DFT results

| crystal | functional | remark | result |
|---|---|---|---|
| the reaction CH3C* → CH2C* + H* on Al-terminated θ-CuAl2(001) | harmonic transition-state theory on RPBE//rev-vdW-DF2 | the surface itself rearranges | log10 of the forward rate constant in s⁻¹ at 200 °C -0.9; log10 of the forward rate constant in s⁻¹ at 300 °C 1.5; log10 of the forward rate constant in s⁻¹ at 400 °C 3.2; lg(k_rev/s⁻¹) at 300 °C, site-normalised, unit coverages 7.5 |
| the reaction SiCl3CH3* → CH3* + SiCl3* on Si-terminated TaSi2(10-12) | harmonic transition-state theory on RPBE//rev-vdW-DF2 | the reactant is unbound in this method, so this means little | log10 of the forward rate constant in s⁻¹ at 200 °C -8.3; log10 of the forward rate constant in s⁻¹ at 300 °C -4.8; log10 of the forward rate constant in s⁻¹ at 400 °C -2.3 |